Q: What does hybrid DFT (HSE06) give for manganese on the niobium site (Mn_Nb) in A15 Nb3In (on 1 of 24 sublattice sites) (remark: doubtful: it includes the strain energy of another functional's geometry)?
A: The substitutional energy is -0.2 eV.

Task: estimate the DFT-PBEsol result for ThCr2Si2-type SrCo2Si2(100) surface [I4/mmm, tetragonal] (d_slab = 7.8 Å).
Answer: density of states N(E) averaged over approximately EF ± 0.2 eV 0.573 states/eV per atom

Q: What does DFT (r2SCAN) give for a neutral zirconium-on-antimony antisite (Zr_Sb) in Zr4AlC2Sb [P-6m2, hexagonal] (simulation box of 32 atoms)?
A: The average outward displacement of the defect's nearest neighbors is 0.020 Å and the displacement d_max of the most displaced host atom is 0.076 Å.

Task: estimate the HSE12s result for Nb2B3(001) surface [Cmcm, orthorhombic] (d_slab = 6.2 Å) (remark: doubtful: it includes the strain energy of another functional's geometry).
Answer: surface energy per unit area 3.4 J/m^2

Q: What does hybrid DFT (HSE06) give for indium on the tin site (In_Sn) in Cu2ZnSnSSe3 [P1, triclinic] (on 1 of 4 sublattice sites) (remark: doubtful)?
A: The theoretical largest energy gap near the Fermi level is 0.883 eV.
Experiment gives Cu2ZnSn(S0.25Se0.75)4 (alloy, kesterite, I-4) an optical gap of 1.1 eV (film, solar cell absorber, S/(S+Se) ratio by EDS, external quantum efficiency).

Q: What does hybrid DFT (HSE06) give for silicon on the aluminum site (Si_Al) in aluminum telluride (Al2Te3) [I41md, tetragonal] (on 1 of 12 sublattice sites) (remark: doubtful: a hybrid seldom loses a moment, so this one has probably kept a false state from its start)?
A: The theoretical largest energy gap near the Fermi level is 1.217 eV, the theoretical ε(lowest unoccupied) − ε(highest occupied) is 0.000 eV, the total spin moment ms of the cell is 0.000 Bohr magnetons and the largest single-site spin moment (m_max) is 0.000 Bohr magnetons.
Experiment gives undoped Al2Te3 (phase not stated) a band gap of 2.4 eV.

Task: estimate the DFT (r2SCAN) result for Rb3AuI2(100) surface [I4/mmm, tetragonal] (d_slab = 5.1 Å).
Answer: theoretical Eg (direct) 3.834 eV

Q: What does PET-OMat-S (machine-learned potential) give for the neutral tellurium vacancy (V_Te) (site 1 of 4) in MgCd7Te8 [Fmm2, orthorhombic] (32-atom cell, chemical potentials of the pure elements)?
A: The formation energy E_f is 2.5 eV.

Q: What does optB88-vdW give for TiNbMo [P3m1, trigonal] (remark: doubtful: it includes the strain energy of another functional's geometry)?
A: The enthalpy of formation is -0.1 eV/atom.

Task: estimate the rVV10 result for phosphorus on the tellurium site (P_Te) (3-fold site) in sulphotsumoite (Bi3Te2S) (on 1 of 16 sublattice sites).
Answer: theoretical ε(lowest unoccupied) − ε(highest occupied) 0.000 eV

Task: estimate the PBEsol+D3(BJ) result for Sn substituting for As (site 2 of 4) in Ga8P3As4Sb [Pm] (1 in 8) (remark: doubtful: it includes the strain energy of another functional's geometry).
Answer: substitutional energy 1.4 eV

Q: What does TASK give for Ta5Mo2 [C2/m]?
A: The density of states N(E) averaged over approximately EF ± 0.2 eV is 0.791 states/eV per atom.